According to DFT-PBEsol, Zn_{In} (next to 1 As and 3 P) in In3P2As (space group P3m1) (16.7% Zn-doped) has a computed gap between filled and empty levels of 0.000 eV.

At the PW91 level, Sn_{In} in cubic InN (1 out of 16) shows a computed gap between filled and empty levels of 0.000 eV.

At the PBE+D3(BJ) level, neutral P_{As} (site 2 of 3) in Al5GaNP2As3 (space group Cm) (36-atom simulation cell) shows a computed gap between filled and empty levels of 0.179 eV.

According to PBE+D3(BJ), β-CuGaO2 has a computed gap between filled and empty levels of 0.141 eV.